wurtzite AlN, lithium-on-aluminum substitution neighboring a beryllium-on-aluminum substitution (Li_Al–Be_Al), charge -1, spin 1, about C1 symmetry, nucleus: Li with 4 N at 1.91 to 2.30 Å, part of the defect, 2.18 Å from the atom with the most spin; DFT-HSE06; principal ⁷Li hyperfine value (smallest in size) -0.65 MHz; principal ⁷Li hyperfine value (middle in size) 1.24 MHz; principal ⁷Li hyperfine value (largest in size) -4.63 MHz